First-principles data

DFT (r2SCAN) run on Mg4ZnTe5 (I-4m2) finished: average lattice thermal conductivity at 300 K = 10.14 W/m·K, κL perpendicular to c at 300 K = 11.39 W/m·K, isotropic average of the lattice thermal conductivity tensor at 300 K in the absence of isotopic disorder = 10.57 W/m·K
DFT (LDA) run on CoPt2Ni (P2/m), -1.2% biaxial strain in the (001) plane finished: average volume per atom = 12.6 Å^3/atom
DFT (PBEsol) run on ZnIn2Se4 (zinc indium selenide) (P-42m) finished: conduction-band effective mass = 0.11 m_0
DFT (PBEsol) run on BaScLiSSe2 (Cmcm), ε_biax = -1% in the (100) plane finished: average volume per atom = 22.2 Å^3/atom